* LaNiPdAs<sub>2</sub> (space group I-4m2): HISS electronic density of states near the Fermi level (within about 0.2 eV) 0.251 states/eV per atom
* Ag<sub>2</sub>Cu<sub>3</sub>Al<sub>2</sub> (space group C2/m), -2% [001] uniaxial strain: r2SCAN-L electronic density of states near the Fermi level (within about 0.2 eV) 0.264 states/eV per atom
* K<sub>3</sub>NaN<sub>4</sub>Cl<sub>2</sub> (space group Cm): GGA-PBEsol electronic density of states near the Fermi level (within about 0.4 eV) 0.469 states/eV per atom, shear modulus (VRH average) 10.51 GPa, Young's modulus (Voigt–Reuss–Hill average) 26.90 GPa, frequency of the highest optical mode at Γ in the computed cell 1892 1/cm, K<sub>2</sub>N<sub>2</sub>Cl–Na<sub>2</sub>N<sub>2</sub>Cl mixing energy (C2/m endmembers as reference) 10.99 meV atom⁻¹, Hill-averaged Poisson ratio 0.280
* zinc silicate phase III, shear strain of +3% between the [001] and [010] directions: PET-OMat-S+D3(BJ) (machine-learned potential) E<sub>strained</sub> − E<sub>unstrained</sub> 1.305 meV atom⁻¹, τ<sub>shear</sub> 1.115 GPa
* MoSnSSe<sub>3</sub> (space group P3m1): r2SCAN-L (remark: doubtful: it includes the strain energy of another functional's geometry) formation enthalpy -0.33 eV atom⁻¹
* Sc<sub>4</sub>TiVNi<sub>6</sub> (space group C2/m): vdW-DF-C09 volume per atom 14.4 Å^3/atom
* Ir<sub>2</sub>AuZn<sub>3</sub> (space group P4/mmm): HSE volume per atom 14.3 Å^3/atom
* W<sub>4</sub>Rh (space group I4/m): rev-vdW-DF2 calculated band-gap energy 0.00 eV